Computed values

Q: What does DFT-r2SCAN give for Co-substituted polar orthorhombic HfO2 with Co on 9.38% of cation sites and 4.69% of the O sites vacant to compensate it (stress-free, one Hf29Co3O61 SQS, monodomain, 1 = long axis, 3 = polarization direction with fluorite as the nonpolar reference) (remark: not checked against measurements)?
A: The piezoelectric charge constant d33 is -1.5 pm/V, the piezoelectric charge constant d31 is -0.1 pm/V, the piezoelectric charge constant d32 is -1.9 pm/V, the piezoelectric charge constant d15 is 1.6 pm/V, the piezoelectric charge constant d24 is 12.2 pm/V and the effective d33,f of a film clamped by its substrate, along c is -2.21 pm/V.

Q: What does DFT-HSE06 give for breithauptite (NiSb) [P63/mmc] (remark: not checked against measurements)?
A: The A_FS (sum of spin-up and spin-down) is 29.0 Å⁻², the ⟨v_F⟩ is 11.1 ×10⁵ m/s and the g(E_F), electronic density of states per atom at the Fermi level is 0.300 states/(eV atom).

Task: estimate the harmonic transition-state theory on RPBE//rev-vdW-DF2 result for the reaction RuF4* → RuF3* + F* on Al-terminated RuAl(100) precovered with 5.6 CH3 per nm² (1.07 nm² surface supercell) (remark: the layer rearranges into a higher form than its reference, and a lower one may exist).
Answer: log₁₀ of the forward rate constant k_f (s⁻¹) at 200 °C 7.1, log₁₀ of the forward rate constant k_f (s⁻¹) at 300 °C 8.3, log₁₀ of the forward rate constant k_f (s⁻¹) at 400 °C 9.0 and common logarithm of the rate constant of the back reaction in s⁻¹ per site, at 300 °C and unit coverages -4.6

Task: estimate the LAK on r²SCAN geometries result for an O atom (bonded to 1 In, 1 Ga and 1 Zn; 2.45 Å from the defect) at interstitial H (charge -1; as H on metal; nearest metals Ga at 1.6 Å, In at 2.3 Å, Zn at 2.7 Å, Ga at 3.0 Å and Ga at 3.0 Å) in amorphous InGaZnO4 with a low mass density of 4.75 g cm⁻³ (remark: such values missed their lab check; a learned potential made the glass; usually not the lowest form at this charge; includes a lasting rearrangement of the glass).
Answer: oxygen-17 quadrupolar coupling C_Q 5.81 MHz

Q: What does B2GP-PLYP-D3(BJ)//ωB97X-D3(BJ) give for the gas-phase ion-pair formation e⁻ + RhCl(PF3) → RhCl⁺ + PF3⁻ + e⁻ (remark: not checked against measurements; a ground state's spin is unsure)?
A: The thermochemical threshold E_th(0 K) is 11.31 eV.

Q: What does rev-vdW-DF2 give for Cl on S's site in free-standing monolayer GaS (remark: not checked against measurements)?
A: The zero-charge formation energy from gaseous Cl2 and α-S is 1.06 eV.

Q: What does DFT-r2SCAN give for vacancy-mediated migration of Na in hexagonal tungsten carbide (WC) [P-6m2, No. 187] (W-substitutional, in a pair with V_W, rich limits at Δμ_i = 0 or zero vacancy formation energy, whichever is reached first, without other compounds) (remark: this method missed its lab check; may not be converged with the cell's size; diffusion in real samples may be far faster)?
A: The Q with thermal equilibrium vacancies (W-rich limit) is 9.27 eV and the Q with thermal equilibrium vacancies (C-rich limit) is 8.80 eV.

Task: estimate the RPBE result for the N-doped (20-21)[1-210] symmetric tilt GB in hcp Ru (one impurity atom per 0.72 nm²) (remark: only its sign in r2SCAN was checked against measurements).
Answer: change in Griffith work of interfacial separation per solute atom (Rice-Wang, negative if embrittling), solute at the energetically preferred site on either fracture surface -1.62 eV

Q: What does r²SCAN+rVV10 give for the short-circuited Mo(110)/Pca2_1-Hf0.5Zr0.5O2(001)/Mo(110) heterostructure (8 cation planes thick, ordered alloy, bcc Mo strained to fit the film, abrupt single-domain model, polarization counted from cubic fluorite, with 1/6 O removed for each outermost cation at its top interface, polarized toward the top interface, planes counted from the interface that the polarization points away from) (remark: not checked against measurements)?
A: The DOS at the Fermi level in cation layer 7 is 0.0095 per eV per cation and the DOS at the Fermi level in cation layer 8 is 0.19 per eV per cation.

Q: What does ωB97M-V//ωB97X-D3(BJ) give for the gas-phase ion-pair formation e⁻ + Ga(NHMe) → Ga⁺ + NHMe⁻ + e⁻ (remark: not checked against measurements)?
A: The thermochemical threshold E_th(0 K) is 8.83 eV.

Task: estimate the HSE06 on r²SCAN geometries result for an O atom (bonded to 2 In and 1 Zn; 3.22 Å from the defect) at interstitial H (charge -1; as H on metal; nearest metals In at 1.9 Å, In at 1.9 Å, Ga at 2.8 Å, Ga at 2.9 Å and In at 3.2 Å) in amorphous In-Ga-Zn-O (In:Ga:Zn = 4:2:3) (remark: such values missed their lab check; a learned potential made the glass; usually not the lowest form at this charge).
Answer: oxygen-17 quadrupolar coupling C_Q 3.79 MHz

Task: estimate the transition-state theory on r²SCAN+rVV10 result for the etch step (*O)3Si(CH3) + HF(g) → (*O)3SiF + CH4(g) (HF replacing CH3) on α-cristobalite SiO2(101) with 4.9 Si-CH3 per nm² (surface unit cell of 1.63 nm²) (remark: this method missed its lab check on barriers).
Answer: log10 of the rate per vacant site in s⁻¹ for barrier crossing from the gas phase, 1 Torr and 25 °C -21.6, log10 of the rate per vacant site in s⁻¹ for barrier crossing from the gas phase, 1 Torr and 250 °C -11.3, log10 of the rate per vacant site in s⁻¹ for barrier crossing from the gas phase, 1 Torr and 600 °C -5.8, log10 of the unimolecular rate constant in s⁻¹ at 25 °C, adsorbed state to transition state -19.2, log10 of the unimolecular rate constant in s⁻¹ at 250 °C, adsorbed state to transition state -5.9 and log10 of the unimolecular rate constant in s⁻¹ at 600 °C, adsorbed state to transition state 1.1

Q: What does ωB97X-D3(BJ) give for gaseous SiCl2I2⁺ (doublet, cation of: dichlorodiiodosilane)?
A: The distance between the central Si atom and a coordinating Cl atom is 1.979 Å, the distance between the central Si atom and a coordinating I atom is 2.431 Å, the bond angle ∠(Cl–Si–Cl) is 115 degrees, the θ(Cl–Si–I) is 114 degrees and the bond angle ∠(I–Si–I) is 82 degrees.

Task: estimate the rev-vdW-DF2//r²SCAN+rVV10 result for the reaction Sn(CF3COO)* + CF3COOH(g) → Sn(CF3COO)2* + H* (on O) at a top Sn atom (originally bonded to 5 O) on bare rutile SnO2(110) (1.29 nm² cell) (remark: not checked against measurements; a state may be metastable; sensitive to the slab's thickness).
Answer: ΔE_uptake of the ligand -0.68 eV

Q: What does ωB97M-V//r²SCAN+rVV10 give for the etch step *OH + *OH → *O + H2O(g) (H2O forming from OH and a neighbouring OH; once the site has reacted with 2 HBr) on bare tetragonal SrTiO3(001), TiO2-ended (1.21 nm² cell) (remark: not checked against measurements; the initial surface may have a lower form)?
A: The ΔE‡ is 1.09 eV and the E_a,rev (from the adsorbed products) is 0.24 eV.

Q: What does RPBE ΔSCF on r²SCAN+rVV10 geometries give for a C atom (bonded to N and 2 C; C-N 1.37 Å, C-C 1.40 to 1.41 Å) of intact adsorbed benzotriazole on bare Cu(111) (coverage 1.14 per nm²) (remark: its lab check passed, but had no case like this)?
A: The C 1s binding energy (referenced to the Fermi level, calibrated to one measured line) is 285.70 eV.